First-principles data

Calculations on the reaction Al(CH3)(Cp)* → Al(CH3)* + (Cp)* on Al/Ir-terminated IrAl(110) with harmonic transition-state theory on RPBE//rev-vdW-DF2 (remark: an adsorbate's ring lies on the surface, and has nearly left its metal) yield a log10 of the rate constant of the forward reaction in s⁻¹ at 200 °C of 9.8, a log10 of the rate constant of the forward reaction in s⁻¹ at 300 °C of 10.4 and a log10 of the rate constant of the forward reaction in s⁻¹ at 400 °C of 10.9. Calculations on Ru(tmm)(CO)3 adsorbed on Ru(0001) precovered with 7.5 CO per nm² (1.59 nm² cell, tmm: trimethylenemethane) with optB88-vdW//rev-vdW-DF2 (remark: the same calculation in rev-vdW-DF2 missed its lab check on clean surfaces; an adsorbed state may be short-lived) yield a change in adsorption energy relative to the clean surface (positive = weaker binding) of 0.89 eV. With optB86b-vdW on r2SCAN geometries, we obtain for Sc substituting for Al (Sc$_\text{Al}$) in PtAl$_2$ [Fm$\bar{3}$m] (Δμ$_i$ ≤ 0 and vacancy E$_f$ ≥ 0 as the only bounds on the rich limits, no limits from other compounds) (remark: not checked against measurements) a defect formation energy of dissolved Sc, Pt-rich chemical potentials, bulk Sc reference of -1.39 eV and a defect formation energy of dissolved Sc, Al-rich chemical potentials, bulk Sc reference of -0.06 eV. Calculations on an O atom (bonded to 2 Si at 1.61 to 1.70 Å with an angle of 160°; 1.7 Å from the defect's centre; at the Si/SiO2 interface at the channel's lower face) at a Si dangling bond (backed by two Si and one O) (charge -1; 0.1 Å into the Si from the Si/SiO2 interface at the channel's lower face) in a stack of ZrO$_2$/SiO$_2$ (IL)/Si(001) with HSE06 ΔSCF (remark: atoms' shifts narrowly missed their lab check; one small model of the interface) yield an O 1s binding energy shift with respect to the same atom without the defect of -1.08 eV. Calculations on an O atom (bonded to 4 In and 1 Zn; to 3 In and 1 Zn without the defect; 3.89 Å from the defect) at an O vacancy with one H 2.2 Å away (charge -1; as H on metal; the missing O was bonded to 2 In and 1 Zn; the metals nearest to the vacant site are In at 1.6 Å, In at 1.8 Å, Zn at 2.3 Å, In at 3.2 Å and In at 3.3 Å) in amorphous In-Zn oxide (In:Zn = 1:1) with HSE06 on r2SCAN geometries (remark: such values missed their lab check; a learned potential made the glass; the structure isn't a minimum in HSE06; it may ionize in a larger cell; metals trap two of the electrons, and in HSE06 such forms are almost never as stable as charge +1; the sign means little, as η is near 1) yield a ¹⁷O quadrupolar coupling constant C_Q of 1.35 MHz. With DFT-r2SCAN, we obtain for P at an interstitial site (P$_\text{i}$) in monoclinic HfO$_2$ [P2$_1$/c] (charge state +3) an on-site IFC of P (softest axis) of 35.8 eV/Å², a P self-force constant in the principal direction of intermediate stiffness of 42.5 eV/Å² and a largest eigenvalue of the on-site force-constant matrix of P of 49.6 eV/Å². Calculations on the etch step (*Si)2SiF2 + Br(g) → (*Si)SiBrF2 + *Si• (Br• breaking the Si-Si back bond; once the site has reacted with 1 F2) on (2×1) Si(100) with F on every dimer atom, one each (1.18 nm² surface cell) with HSE06-D3(BJ)//r2SCAN+rVV10 (remark: not checked against measurements; the path was followed in a higher electronic state; without the halogen atom's spin-orbit coupling) yield a reaction energy from the separated reactants to the product of -1.41 eV. Calculations on an ordered monolayer of the carboxylic acid C9H18O2 (R-COOH → RCOO* + ½ H2, R = octyl) on Ti(0001) (clean surface) (packing density 3.85 molecules/nm², 2 per supercell) with BEEF-vdW on rev-vdW-DF2 geometries (remark: not checked against measurements; r2SCAN+rVV10's magnetism here may be an artefact; a carboxylate has bent over, and binds through its carbon too; without spin, though the layer may be magnetic) yield a reaction energy per molecule relative to the uncoated surface and gas-phase molecules (negative = favorable) of -4.88 eV. Calculations on an O atom (in CH3O3S, which has no bond to the surface; bonded to S; accepting an H bond from N, accepting an H bond from O; one of 3 alike) of reacted MeSO3H (split into CH3O3S (with no bond to the surface) and H (on N)) on a-Si$_2$N$_2$O terminated by NH$_2$ (1.7 nm⁻²), OH (3.4 nm⁻²) and NH (3.4 nm⁻²) (coverage 0.85 × 10¹⁴ cm⁻²) with r2SCAN on r2SCAN+rVV10 geometries (remark: one small patch, and a learned potential made the glass; the surface is metastable, as it has a lower form; other products may be lower) yield a Q$_{Bader}$ of O (ground state) of -1.38 e, a q$_{Bader}$(O) with the core hole (hole charge included) of -0.77 e, a ΔN$_{Bader}$ of the adsorbate (core-hole state minus ground state, overestimates charge transfer) of 0.11 and a spread of initial-state O 1s binding-energy shifts over like sites (maximum minus minimum) of 0.28 eV. Calculations on Ga substituting for Zr (Ga$_\text{Zr}$) in m-ZrO$_2$ (N↑ − N↓ equivalent to 3 μB at q = +2 and 2 μB at q = +1) with DFT-r2SCAN (remark: the same atoms are lower as another defect; one charge would lose its carrier to a band; the host also self-traps holes; from an extrapolated curve; such barriers missed their lab check, and real ones can be far lower) yield a ΔE$_b$ for hole capture, q = +1 (classical, from potential energy curves along the configuration coordinate) of 0.32 eV and a Marcus barrier height for hole trapping at the defect with charge +1 of 0.33 eV. Calculations on an O atom (bonded to 1 Ga and 2 Zn; 3.86 Å from the defect) at an O vacancy holding two H (charge +2; as one H on metal and a hydroxyl; the missing O was bonded to 2 Ga and 1 Zn; nearest metals Zn at 1.7 Å, Ga at 1.8 Å, Ga at 3.0 Å, Ga at 3.1 Å and Ga at 3.6 Å) in amorphous Ga-Zn-O with Ga:Zn = 1:1 with HSE06 on r2SCAN geometries (remark: such values missed their lab check; a learned potential made the glass; includes a lasting rearrangement of the glass) yield a ¹⁷O quadrupolar coupling constant C_Q of 5.41 MHz. With DD-PBE0 on r2SCAN geometries, we obtain for an extra Ni atom in fluorosilicate glass (SiOF) with 7% F (q = -1, E$_F$ = E$_g$/2 above the VBM, average of the lowest-energy sites of all cells) (remark: not checked against measurements; the glass is a bond-switching model) an E$_{sol}$ (ref. free Ni atom) of 2.20 eV. Calculations on the ligand transfer O* + COF2 → O-COF* + F*, which hands F to a top Si atom (originally bonded to 4 O) on amorphous SiO$_2$ with 1.4 free OH per nm² (1.45 nm² surface cell) with transition-state theory on RPBE//r2SCAN+rVV10 (remark: not checked against measurements; one patch of a glass that a learned potential made; the site is in a strained three-membered ring; the surface is metastable, as it has a lower form) yield a lg(r/s⁻¹) per free surface site at 150 °C, starting from the gas at a pressure of 1 Torr of -17.0, a lg(r/s⁻¹) per free surface site at 250 °C, starting from the gas at a pressure of 1 Torr of -13.5 and a lg(r/s⁻¹) per free surface site at 350 °C, starting from the gas at a pressure of 1 Torr of -11.2. Calculations on a single Ir adatom on Zn(0001) with RPBE (remark: the same calculation in r2SCAN+rVV10 missed its lab check on metal adatoms; the adatom is metastable, as it's lower once it enters or rearranges the surface; the adatom is partly embedded, or the surface buckles under it) yield an E$_b$ of the adatom relative to the free atom (negative = bound) of -4.838 eV. Calculations on polar orthorhombic (Pca21) ZrO2 with Be on 3.12% of the cation sites and compensating vacancies on 1.56% of the O sites ((001) film at +2% biaxial strain, one quasi-random Zr31BeO63 cell, lowest unconstrained path found for polarization reversal in 32 formula units) with DFT (LDA) (remark: not checked against measurements; the path passes a structure below both polar states; the saddle is unconfirmed) yield a ferroelectric switching energy barrier of 9.8 meV per formula unit. Calculations on the reaction Hf(NH3)Cp2* → HfCp2* + NH3* on Hf/N-terminated HfN(100) with r2SCAN+rVV10//rev-vdW-DF2 (remark: this method puts whole depositions too far uphill) yield a surface reaction energy ΔE, each adsorbate in its own cell of -0.06 eV. Calculations on the reaction SiH2I2* → SiHI2* + H* on Si-terminated tetragonal MoSi2(112) precovered with 4.0 N(CH3)2 per nm² (1.24 nm² cell) with harmonic transition-state theory on RPBE//rev-vdW-DF2 (remark: the reactant is unbound in this method, so this means little) yield a log10 of the rate constant of the forward reaction in s⁻¹ at 200 °C of -9.1, a log10 of the rate constant of the forward reaction in s⁻¹ at 300 °C of -5.5 and a log10 of the rate constant of the forward reaction in s⁻¹ at 400 °C of -2.9. Calculations on an O atom (bonded to 1 In and 2 Ga; 3.20 Å from the defect) (the higher in coupling of 2 such) at an O vacancy (charge 0; the missing O was bonded to 3 Ga; nearest metals Ga at 1.4 Å, Ga at 1.6 Å, Ga at 2.8 Å, Ga at 3.2 Å and Ga at 3.4 Å) in amorphous In-Ga-O with In:Ga = 1:5 with DFT-r2SCAN (remark: such values missed their lab check; a learned potential made the glass) yield a ¹⁷O quadrupolar coupling constant C_Q of 5.29 MHz and an EFG asymmetry parameter η of 0.21. Calculations on a Ga atom (bonded to 4 O; to 5 O without the defect; 2.28 Å from the defect) at an O vacancy holding two H (charge 0; as two H on metals; the missing O was bonded to 2 In, 1 Ga and 1 Zn; nearest metals In at 2.0 Å, In at 2.2 Å, Ga at 2.3 Å, Zn at 2.8 Å and Ga at 3.3 Å) in amorphous In-Ga-Zn oxide (In:Ga:Zn = 3:1:2) with LAK on r2SCAN geometries (remark: such values missed their lab check; a learned potential made the glass; includes a lasting rearrangement of the glass) yield a ⁷¹Ga QCC (C_Q) of 12.9 MHz. With r2SCAN+rVV10, we obtain for a top Y atom (originally bonded to 5 O) carrying 3 Cl and 1 NMe3 (the surface has 3 H on its O atoms) on clean (111) surface of bixbyite Y$_2$O$_3$ (1.94 nm² surface cell) (remark: a state may be metastable) a net Bader charge on the Y atom of 2.18 e, a total Bader charge of the ligands of -2.37 e, a displacement of the Y atom away from the surface of 1.54 Å, a shortest Y–surface bond length of 2.14 Å and a number of surface atoms still bonded to the Y atom of 2. Calculations on Fe at an interstitial site (Fe$_\text{i}$) in Zr [P6$_3$/mmc] with DFT-r2SCAN (remark: not checked against measurements) yield a dissolution energy of Fe, referenced to bulk Fe of 1.54 eV. With DFT-r2SCAN, we obtain for the complex formed by substitutional Al and Li at an interstitial site (Al$_\text{Ge}$–Li$_\text{i}$) in Ge (at the measured lattice, charge 0, C3v symmetry, local vibrational mode: the 3rd highest of 4, 2-fold degenerate) a harmonic vibrational wavenumber of 338 cm⁻¹, a harmonic frequency calculated in the 64-atom host supercell with one k-point of 356 cm⁻¹ and a harmonic wavenumber ν̃ of the ⁶Li-labeled defect (⁶Li replacing ⁷Li) of 339 cm⁻¹. With r2SCAN+rVV10, we obtain for the ligand transfer F* + SOCl2 → Cl* + SOFCl, which hands Cl to a top La atom (originally bonded to 9 F) on LaF$_3$ (0001) (1.33 nm² surface cell) a net Bader charge on the reacting F atom at the saddle point of -0.65 e, a net Bader charge on the reacting S atom at the saddle point of 1.96 e and a net Bader charge on the reacting Cl atom at the saddle point of -0.66 e. Calculations on the aqueous-phase ligand exchange equilibrium [Rh(H$_2$O)$_6$]³⁺ + C$_3$H$_4$N$_2$ ⇄ [Rh(C$_3$H$_4$N$_2$)(H$_2$O)$_5$]³⁺ + H$_2$O (ligand, in any protonation state: pyrazole) with r2SCAN-D4/SMD//B3LYP-D4 with 12 explicit outer waters (remark: the same calculation in ωB97M-V/SMD missed its lab check; the method's mean absolute error on like measurements is 2.9 log units) yield a log10 of the stability constant at 25 °C of 11.1.